First-principles data

* Cu2Al3 (P-3m1), Ni substituting for Cu, 1 in 12: DFT-r2SCAN substitution energy E_sub -1.38 eV
* PtAg2Cu3 (Pmmm), Cd substituting for Ag, 1 in 12: DFT-HSE06 substitution energy E_sub -0.63 eV
* Pb4SnS3Se2 (Cm), phosphorus-for-selenium substitution (PSe) (next to 6 Pb), 1 out of 6: r²SCAN+SOC (remark: doubtful: it includes the strain energy of another functional's geometry) substitution energy E_sub 1.74 eV
* ordered GaTe0.5S0.5 (Cm), mercury-for-gallium substitution (HgGa) (site 1 of 6), 1 out of 18: vdW-DF3-opt2 substitution energy E_sub 1.42 eV
* BaAg2In2 (Cmme), cesium-for-barium substitution (CsBa), 1 out of 6: optPBE-vdW (remark: doubtful: it includes the strain energy of another functional's geometry) substitution energy E_sub 1.50 eV
* ScPdGe (P31m), arsenic-for-germanium substitution (AsGe) (next to 6 Pd and 3 Sc), 1 out of 9: DFT-r2SCAN substitution energy E_sub -0.32 eV
* CaCo6As4 (P-6m2), palladium-for-cobalt substitution (PdCo) (11-fold site), 1 out of 18: DFT-r2SCAN (remark: doubtful: the cells may be in different spin or electronic states, so their differences needn't come from the stated change) substitution energy E_sub -0.15 eV
* Cd2HgSeTe2 (C2), phosphorus-for-tellurium substitution (PTe), 1 out of 8: DFT-r2SCAN substitution energy E_sub 1.47 eV
* Hf2TiSe2Te4, Bi substituting for Te (next to 3 Hf) in a sheet, 1 in 12: PET-OMat-S (machine-learned potential) substitution energy E_sub 1.69 eV
* Hf3Ti7Ga3Sb3 (P-62m), arsenic-for-antimony substitution (AsSb), 1 out of 6: vdW-DF3-opt1 substitution energy E_sub -1.10 eV
* Ta4CuGa (P4/mcc), titanium-for-tantalum substitution (TiTa), 1 out of 16: r²SCAN+SOC (remark: doubtful: it includes the strain energy of another functional's geometry) substitution energy E_sub -0.13 eV
* MgGa2Te4 (I-4), bismuth-for-magnesium substitution (BiMg), 1 out of 5: PBEsol+D3 (remark: doubtful: it includes the strain energy of another functional's geometry) substitution energy E_sub 2.82 eV